Computed values

bare Cu(111), reaction Zr(NMe2)4 → C8H23N4Zr* + H* (by C-H scission; Zr(NMe2)4 = tetrakis(dimethylamido)zirconium) at a full inhibitor layer of butanethiol (bound by BuSH → C4H9S* + ½ H2; 6.1 per nm²), less one molecule per cell,, 1.48 nm² cell, gas at 10 Pa | transition-state theory on optB88-vdW//r²SCAN+rVV10 (remark: not checked against measurements; a product has no bond to the surface, and might desorb; with estimated vibrations) | log10 of the site-normalised net rate (s⁻¹) at 150 °C, parallel reactions not considered -22.9 | log10 of the site-normalised net rate (s⁻¹) at 250 °C, parallel reactions not considered -19.4 | log10 of the site-normalised net rate (s⁻¹) at 350 °C, parallel reactions not considered -16.9